Computed values

| crystal | symmetry | functional | result |
|---|---|---|---|
| Ba3SrMg2Te2O12 | R3m | r2SCAN meta-GGA | mean Bader basin volume (Ba) 20.9 Å³; mean Bader basin volume (Sr) 16.5 Å³; mean Bader basin volume (Mg) 4.7 Å³; mean Bader basin volume (Te) 8.2 Å³; mean Bader basin volume (O) 13.3 Å³ |
| AlMg₆Y | Amm2 | r2SCAN meta-GGA | mean Bader basin volume (Y) 21.5 Å³; mean Bader basin volume (Mg) 16.0 Å³; mean Bader basin volume (Al) 50.3 Å³ |